Calculated properties

Compound; Space group; Case; Theory; Remark; Result
hydroxylated anatase TiO2(001) surface (4.7 terminal OH/nm²); -; "O atom (in C4H11O3Ti; bonded to C and Ti, and to Ti of the surface) of the adsorbed product of the step O-Ti(OEt)3* + H2O → O-Ti(OH)(OEt)2* + EtOH (earlier: Ti(OEt)4 monomer binds at O-H and loses OEt as EtOH), θ = 0.78 nm⁻²"; HSE06 ΔSCF on r²SCAN+rVV10 geometries; "not checked against measurements; the real surface's full reconstruction is left out; the product may have lower forms"; core-level O 1s binding-energy shift (relative to O bonded to C and Ti in gaseous Ti(OEt)4) 0.51 eV
amorphous In-Ga oxide (In:Ga = 1:2); -; "O atom (neighbours Ga at 1.84 Å (which has 4 O), Ga at 1.91 Å (4 O), Ga at 1.94 Å (3 O); 2.43 Å from the defect) at an O vacancy (charge 0; the missing O was bonded to 2 In and 1 Ga; nearest metals Ga at 1.4 Å, In at 2.1 Å, In at 2.5 Å, Ga at 2.9 Å and Ga at 3.3 Å)"; HSE06 ΔSCF on r²SCAN geometries; "not checked against measurements; a learned potential made the glass"; ΔBE(O 1s) relative to the O mean in the defect-free film 0.35 eV
amorphous Ga-Zn-O with Ga:Zn = 1:5; -; "O atom (neighbours Ga at 1.88 Å (which has 4 O), Zn at 1.94 Å (4 O), Zn at 2.05 Å (4 O), Zn at 2.27 Å (4 O); 2.79 Å from the defect) at an O vacancy (charge +2; the missing O was bonded to 4 Zn; nearest metals Zn at 2.1 Å, Zn at 2.6 Å, Zn at 2.7 Å, Zn at 2.8 Å and Zn at 3.4 Å)"; r²SCAN ΔSCF; "not checked against measurements; a learned potential made the glass; without the cell's charged background, about 0.2 eV higher per unit of positive charge"; ΔBE(O 1s) relative to the O mean in the defect-free film 0.19 eV
amorphous HfO2 on amorphous In2O3; -; "O atom (bonded to 3 In at 2.04 to 2.30 Å; 3.7 Å from the defect's centre; 4.1 Å into the amorphous In2O3 from the interface) at an O vacancy with 2 N in place of 2 O beside it (charge +3; spin moment 1 μB; 1.0 Å into the amorphous In2O3 from the interface) in a stack"; HSE06 ΔSCF; "atoms' shifts narrowly missed their lab check; one small model of the interface; the mean of any spin-split line; includes a wider rearrangement of the stack; an unsure alignment; atoms move off their sites; the defect has rebonded away from its first site"; O 1s binding energy shift with respect to the same atom without the defect 0.33 eV
baddeleyite (zirconium dioxide); -; Ca–Nb complex (Ca_Zr–Nb_Zr), charge -1, atom: O with 1 Nb at 1.85 Å, 1 Zr at 2.19 Å and 1 Ca at 2.28 Å, 1.9 Å from the defect; PBEsol ΔSCF on r²SCAN geometries; such values missed their lab check; "oxygen 1s core-electron binding energy minus its value at the same site in the defect-free lattice -0.08 eV; O 1s core-level shift with respect to the site-averaged pristine bulk value -0.31 eV"
amorphous In-Ga oxide (In:Ga = 2:1); -; O atom (neighbours In at 2.13 Å (which has 6 O), In at 2.13 Å (6 O), In at 2.14 Å (5 O), In at 2.45 Å (6 O)), defect-free, quenched sample 7; HSE06 ΔSCF on r²SCAN geometries; "not checked against measurements; a learned potential made the glass"; ΔBE(O 1s) relative to the O mean in the defect-free film -0.06 eV
HfO2/SiO2/strained-Si0.75Ge0.25(001) stack (Si in-plane lattice parameter); -; "O atom (bonded to 3 Si at 1.77 to 1.89 Å; 2.3 Å from the defect's centre; 1.9 Å into the amorphous SiO2 from the Si0.75Ge0.25/SiO2 interface at the channel's upper face) at a Si dangling bond (backed by one Ge, one O and one Si) with added S (charge +1; at the Si0.75Ge0.25/SiO2 interface at the channel's upper face) in a stack"; HSE06 ΔSCF; "atoms' shifts narrowly missed their lab check; one small model of the interface; the alloy is an ordered stand-in; the defect has rebonded away from its first site"; EB(O 1s) − mean EB(O 1s, interior of defect-free a-SiO2 on the upper channel face) 1.63 eV
all-amorphous Al2O3-on-InGa3Zn2O8 stack; -; "O atom (bonded to 2 Al at 1.80 to 1.88 Å, 1 Ga at 1.86 Å and 1 Zn at 1.99 Å; 4.6 Å from the defect's centre; 0.1 Å into the amorphous Al2O3 from the interface) at an O vacancy (charge +2; 0.2 Å into the amorphous InGa3Zn2O8 from the interface) in a stack"; HSE06 ΔSCF; "atoms' shifts narrowly missed their lab check; one small model of the interface; includes a wider rearrangement of the stack"; O 1s binding energy shift with respect to the same atom without the defect 1.16 eV
Ga-terminated GaAs(001) capped with Al2O3; -; "O atom (bonded to 2 Al at 1.82 to 1.91 Å and 1 Ga at 1.95 Å; 3.6 Å from the defect's centre; 1.2 Å into the amorphous Al2O3 from the interface) at a Ga dangling bond (backed by two As and one O) with added Cl (charge 0; 0.2 Å into the GaAs from the interface) in a stack"; PBEsol ΔSCF on HSE06 geometries; "atoms' shifts narrowly missed their lab check; one small model of the interface"; "core-level shift (CLS) of O 1s from its mean binding energy inside the pristine (defect-free) amorphous Al2O3 -0.70 eV; O 1s ΔBE (initial-state part, ref. mean BE inside a-Al2O3 without the defect) 0.20 eV; screening contribution to the O 1s binding-energy shift with respect to the average inside the a-Al2O3 without the defect -0.90 eV"
SiO2 on 3C-SiC(001); -; "O atom (bonded to 1 H at 0.96 Å and 1 Si at 1.61 Å with an angle of 120°; 3.5 Å into the amorphous SiO2 from the interface) in a stack"; PBEsol ΔSCF on HSE06 geometries; "atoms' shifts narrowly missed their lab check; one small model of the interface"; "O 1s core-level shift with respect to the mean binding energy in the a-SiO2 interior 0.18 eV; O 1s binding energy shift without final-state screening, measured from the average line inside the amorphous SiO2 -0.31 eV; screening contribution to the O 1s binding energy shift relative to the average in the amorphous SiO2 interior 0.49 eV"
glassy InGaZnO4; -; "O atom (neighbours Ga at 1.85 Å (which has 4 O), Zn at 1.99 Å (4 O), Zn at 2.00 Å (4 O), In at 2.44 Å (5 O); 1.94 Å from the defect) at an O vacancy (charge +2; the missing O was bonded to 1 In and 2 Zn; nearest metals Zn at 2.0 Å, In at 2.2 Å, Zn at 2.4 Å, Ga at 2.7 Å and Ga at 2.7 Å)"; HSE06 ΔSCF on r²SCAN geometries; "not checked against measurements; a learned potential made the glass; without the cell's charged background, about 0.2 eV higher per unit of positive charge"; ΔBE(O 1s) relative to the O mean in the defect-free film 0.62 eV
amorphous Ga-Zn-O with Ga:Zn = 1:2; -; "O atom (neighbours Zn at 1.94 Å (which has 3 O), Ga at 1.95 Å (4 O), Zn at 2.02 Å (4 O), Zn at 2.14 Å (5 O); 3.47 Å from the defect) at an O vacancy (charge +2; the missing O was bonded to 1 Ga and 3 Zn; nearest metals Zn at 2.3 Å, Zn at 2.4 Å, Zn at 2.7 Å, Ga at 3.0 Å and Ga at 3.5 Å)"; LAK ΔSCF on r²SCAN geometries; "not checked against measurements; a learned potential made the glass; without the cell's charged background, about 0.2 eV higher per unit of positive charge"; ΔBE(O 1s) relative to the O mean in the defect-free film 0.39 eV
HfO2/SiO2/strained-Si0.5Ge0.5(001) stack (Si in-plane lattice parameter); -; "O atom (bonded to 1 Si at 1.61 Å and 2 Hf at 2.11 to 2.26 Å; 0.4 Å into the amorphous SiO2 from the SiO2/HfO2 interface nearest the channel's lower face) in a stack"; HSE06 ΔSCF; "atoms' shifts narrowly missed their lab check; one small model of the interface; the alloy is an ordered stand-in"; O 1s photoelectron peak shift in binding energy, zeroed at the mean line within the amorphous SiO2 film on the channel's upper side -0.37 eV
amorphous In-Ga-Zn oxide (In:Ga:Zn = 2:3:1); -; O atom (neighbours Ga at 1.86 Å (which has 4 O), Ga at 2.06 Å (6 O), In at 2.20 Å (5 O), In at 2.23 Å (5 O)), defect-free, quenched sample 4; LAK ΔSCF on r²SCAN geometries; "not checked against measurements; a learned potential made the glass"; ΔBE(O 1s) relative to the O mean in the defect-free film 0.58 eV
Ir(111), with a quarter layer of O in fcc hollows (2×2); -; O atom (bonded to S) of intact adsorbed SOCl2, coverage 0.98 per nm²; PBEsol ΔSCF on r²SCAN+rVV10 geometries; "not checked against measurements; at best metastable, as a reacted form is lower"; ΔBE(O 1s) vs. O bonded to S in SOCl2(g) (adsorbate-free surface work function Φ added) -2.63 eV
amorphous Al2O3 between W(110) electrodes with 6.2 more O per nm²; -; "O atom (bonded to 1 Si at 1.61 Å and 2 Al at 1.83 to 1.97 Å; bonded to the added Si; 3.8 Å into the amorphous Al2O3 from the electrode's outer plane) at Si on Al's site (3.1 Å into the amorphous Al2O3 from the electrode's outer plane) in a stack"; PBEsol ΔSCF on r²SCAN geometries; "atoms' shifts narrowly missed their lab check; one small model of the interface; the stack has a lower, rebuilt form; includes a wider rearrangement of the stack"; "O 1s binding energy shift with respect to the same atom without the defect 0.91 eV; initial-state O 1s binding energy shift relative to the same atom in the defect-free structure 0.86 eV; screening part of the defect-induced O 1s core-level shift (same atom, with vs. without the defect) 0.05 eV"
all-amorphous HfO2-on-Al2O3 stack; -; "O atom (bonded to 1 H at 0.97 Å, 1 Al at 1.80 Å and 1 Hf at 2.15 Å; bonded to the added H; 0.5 Å into the amorphous HfO2 from the interface) at an O vacancy with added H (charge +3; 1.2 Å into the amorphous HfO2 from the interface) in a stack"; PBEsol ΔSCF on HSE06 geometries; "atoms' shifts narrowly missed their lab check; one small model of the interface; includes a wider rearrangement of the stack; atoms move off their sites; the passivant doesn't stay bonded at the defect"; "core-level shift (CLS) of O 1s from its mean binding energy inside the pristine (defect-free) amorphous HfO2 2.02 eV; O 1s ΔBE (initial-state part, ref. mean BE inside a-HfO2 without the defect) 0.91 eV; screening contribution to the O 1s binding-energy shift with respect to the average inside the a-HfO2 without the defect 1.11 eV"
all-amorphous Al2O3-on-InGaZn4O7 stack; -; "O atom (bonded to 1 Al at 1.79 Å, 2 Zn at 1.93 to 1.97 Å and 1 Mg at 2.17 Å; bonded to the added Mg; 0.5 Å into the amorphous InGaZn4O7 from the interface) at Mg on Zn's site with added H (charge +1; 2.2 Å into the amorphous InGaZn4O7 from the interface) in a stack"; PBEsol ΔSCF on HSE06 geometries; "atoms' shifts narrowly missed their lab check; one small model of the interface"; "core-level shift (CLS) of O 1s from its mean binding energy inside the pristine (defect-free) amorphous InGaZn4O7 0.78 eV; O 1s ΔBE (initial-state part, ref. mean BE inside a-InGaZn4O7 without the defect) 0.11 eV; screening contribution to the O 1s binding-energy shift with respect to the average inside the a-InGaZn4O7 without the defect 0.67 eV"
monoclinic HfO2(001)/amorphous SiO2 stack; -; "O atom (bonded to 2 Si at 1.62 to 1.65 Å with an angle of 119°; 5.2 Å from the defect's centre; 1.2 Å into the amorphous SiO2 from the interface) at an O vacancy (charge -2; 2.5 Å into the monoclinic HfO2 from the interface) in a stack"; r²SCAN ΔSCF on HSE06 geometries; "atoms' shifts narrowly missed their lab check; one small model of the interface"; O 1s binding energy shift with respect to the same atom without the defect -0.45 eV
Al2O3 on (001) germanium; -; "O atom (bonded to 4 Al at 1.79 to 2.08 Å; 2.5 Å from the defect's centre; 2.9 Å into the amorphous Al2O3 from the interface) at an O vacancy (charge +2; 3.5 Å into the amorphous Al2O3 from the interface) in a stack"; PBEsol ΔSCF on HSE06 geometries; "atoms' shifts narrowly missed their lab check; one small model of the interface; includes a wider rearrangement of the stack"; "core-level shift (CLS) of O 1s from its mean binding energy inside the pristine (defect-free) amorphous Al2O3 1.28 eV; O 1s ΔBE (initial-state part, ref. mean BE inside a-Al2O3 without the defect) 1.42 eV; screening contribution to the O 1s binding-energy shift with respect to the average inside the a-Al2O3 without the defect -0.14 eV"
baddeleyite-type hafnia; -; Sn–W complex (Sn_Hf–W_Hf), charge +2, atom: O with 1 W at 2.04 Å, 1 Sn at 2.09 Å and 1 Hf at 2.14 Å, 2.0 Å from the defect; PBEsol ΔSCF on r²SCAN geometries; such values missed their lab check; "oxygen 1s core-electron binding energy minus its value at the same site in the defect-free lattice 0.88 eV; O 1s core-level shift with respect to the site-averaged pristine bulk value 0.64 eV"
bare Ti(0001) surface; -; "O atom (in C4MoO4; bonded to C) of reacted Mo(CO)6 (split into C4MoO4 (on Ti), C (on Ti), O (on Ti) and CO (on Ti)), θ = 0.84 nm⁻²"; r²SCAN ΔSCF on r²SCAN+rVV10 geometries; "not checked against measurements; other products may be lower; a charge-transfer final state, so the main line may lie higher"; "O 1s XPS chemical shift (work function of the adsorbate-free surface added) from O bound to C in gas-phase molybdenum hexacarbonyl -3.22 eV; final-state (screening) part of the O 1s shift (relative to O bonded to C in gaseous hexacarbonylmolybdenum, after adding the adsorbate-free surface's work function) -2.43 eV"
amorphous In-Zn-O with In:Zn = 1:5; -; O atom (neighbours Zn at 1.91 Å (which has 3 O), Zn at 1.93 Å (4 O), Zn at 2.02 Å (4 O), Zn at 2.03 Å (4 O)), pristine, quenched model 4; r²SCAN ΔSCF; "not checked against measurements; a learned potential made the glass"; ΔBE(O 1s) relative to the O mean in the defect-free film 0.21 eV
rhombohedral LAO; R-3c, #167; N–H complex (N_O–H_i), charge 0, atom: O with 2 Al at 1.91 Å and 4 La at 2.44 to 2.82 Å, 4.7 Å from the defect; PBEsol ΔSCF on r²SCAN geometries; such values missed their lab check; O 1s core-level shift relative to the perfect crystal 0.08 eV
W(001)/orthorhombic Hf0.5Zr0.5O2/W(001) stack; -; "O atom (bonded to 2 Zr at 2.13 to 2.31 Å and 2 Hf at 2.17 to 2.30 Å; 3.5 Å from the defect's centre; 4.1 Å into the orthorhombic Hf0.5Zr0.5O2 from the electrode's outer plane that the polarization points away from) at interstitial H (1.5 Å into the orthorhombic Hf0.5Zr0.5O2 from the electrode's outer plane that the polarization points away from) in a stack"; PBEsol ΔSCF on r²SCAN geometries; "atoms' shifts narrowly missed their lab check; one small model of the interface; the shift's zero is unsure by a few tenths of an eV"; "O 1s BE shift with respect to the mean pristine orthorhombic Hf0.5Zr0.5O2 line between 3 and 5.5 Å from the metal -0.06 eV; initial-state part of the O 1s shift (relative to the mean line 3 to 5.5 Å from the metal in the orthorhombic Hf0.5Zr0.5O2 without the defect) 0.03 eV; final-state (screening) part of the O 1s shift (relative to the mean line 3 to 5.5 Å from the metal in the orthorhombic Hf0.5Zr0.5O2 without the defect) -0.09 eV"
amorphous SiO2 surface at a coverage of 4.1 OH per nm²; -; "O atom (in CH5OSi; bonded to H and Si; accepting an H bond from O) of the adsorbed product of the step O-SiHMe(OEt)* + H2O → O-SiHMe(OH)* + EtOH (earlier: SiHMe(OEt)2 binds at O-H and loses OEt as EtOH), θ = 0.69 nm⁻²"; HSE06 ΔSCF on r²SCAN+rVV10 geometries; "not checked against measurements; one small patch, and a learned potential made the glass; the surface is metastable, as it has a lower form; the product may have lower forms"; XPS chemical shift of O 1s vs. O bonded to 2 H in H2O(g) -1.20 eV
HfO2/SiO2/Si(001) stack with La doping in the dielectric; -; "O atom (bonded to 2 Si at 1.63 to 1.64 Å with an angle of 142°; 3.8 Å from the defect's centre; 2.0 Å into the amorphous SiO2 from the SiO2/HfO2 interface nearest the channel's lower face) at a Si dangling bond (backed by two Si and one O) with added OH (charge 0; 0.7 Å into the amorphous SiO2 from the Si/SiO2 interface at the channel's lower face) in a stack"; PBEsol ΔSCF on HSE06 geometries; "atoms' shifts narrowly missed their lab check; one small model of the interface"; "O 1s binding energy shift with respect to the same atom without the defect 0.09 eV; initial-state O 1s binding energy shift relative to the same atom in the defect-free structure 0.13 eV; screening part of the defect-induced O 1s core-level shift (same atom, with vs. without the defect) -0.04 eV"
Hf0.5Zr0.5O2/SiO2/Si(001); -; "O atom (bonded to 1 H at 0.97 Å, 1 Si at 1.70 Å and 1 Zr at 2.22 Å; bonded to the added H; 2.3 Å into the amorphous SiO2 from the SiO2/Hf0.5Zr0.5O2 interface nearest the channel's lower face) at interstitial H (charge +1; 2.8 Å into the amorphous SiO2 from the SiO2/Hf0.5Zr0.5O2 interface nearest the channel's lower face) in a stack"; r²SCAN ΔSCF on HSE06 geometries; "atoms' shifts narrowly missed their lab check; one small model of the interface"; EB(O 1s) − mean EB(O 1s, interior of defect-free a-SiO2 on the upper channel face) 1.45 eV
stack of ZrO2 (monoclinic, (010) orientation) between TiN(001) electrodes with its oxygen content raised by 5.5 atoms/nm²; -; "added O atom (bonded to 3 Zr at 2.08 to 2.10 Å; 4.3 Å into the monoclinic ZrO2(010) from the electrode's outer plane) at interstitial O (4.3 Å into the monoclinic ZrO2(010) from the electrode's outer plane) in a stack"; r²SCAN ΔSCF; "atoms' shifts narrowly missed their lab check; one small model of the interface; includes a wider rearrangement of the stack; the shift's zero is unsure by a few tenths of an eV"; BE(O 1s) − mean BE(O 1s in defect-free monoclinic ZrO2(010), 3–5.5 Å from the metal) -0.05 eV
amorphous HfO2 on amorphous In3GaZn2O8; -; "O atom (bonded to 1 H at 0.97 Å, 2 Hf at 2.17 to 2.27 Å and 1 Zn at 2.22 Å; bonded to the added H; 1.2 Å into the amorphous HfO2 from the interface) at an O vacancy with added H (charge +1; 0.4 Å into the amorphous HfO2 from the interface) in a stack"; PBEsol ΔSCF on HSE06 geometries; "atoms' shifts narrowly missed their lab check; one small model of the interface; atoms move off their sites; the passivant doesn't stay bonded at the defect"; "core-level shift (CLS) of O 1s from its mean binding energy inside the pristine (defect-free) amorphous HfO2 1.27 eV; O 1s ΔBE (initial-state part, ref. mean BE inside a-HfO2 without the defect) 0.72 eV; screening contribution to the O 1s binding-energy shift with respect to the average inside the a-HfO2 without the defect 0.55 eV"
amorphous Ga-Zn-O with Ga:Zn = 2:1; -; "O atom (of a hydroxyl; neighbours Ga at 1.93 Å (which has 4 O), Ga at 2.15 Å (6 O); H at 0.966 Å; 0.97 Å from the defect) at interstitial H (charge -1; as a hydroxyl; nearest metals Ga at 2.5 Å, Ga at 2.7 Å, Ga at 3.1 Å, Ga at 3.3 Å and Ga at 3.3 Å)"; LAK ΔSCF on r²SCAN geometries; "a learned potential made the glass; metals trap two of the electrons; includes a lasting rearrangement of the glass; without the cell's charged background, about 0.2 eV higher per unit of positive charge"; ΔBE(O 1s) relative to the O mean in the defect-free film 1.04 eV
amorphous In-Ga-Zn oxide (In:Ga:Zn = 1:4:1); -; "O atom (neighbours Ga at 1.81 Å (which has 4 O), Zn at 1.92 Å (4 O), Zn at 1.97 Å (4 O); 2.63 Å from the defect) at an O vacancy (charge +2; the missing O was bonded to 2 Ga and 2 Zn; nearest metals Ga at 2.0 Å, Zn at 2.4 Å, Ga at 2.8 Å, Zn at 2.9 Å and Zn at 3.3 Å)"; LAK ΔSCF on r²SCAN geometries; "not checked against measurements; a learned potential made the glass; without the cell's charged background, about 0.2 eV higher per unit of positive charge"; ΔBE(O 1s) relative to the O mean in the defect-free film -0.16 eV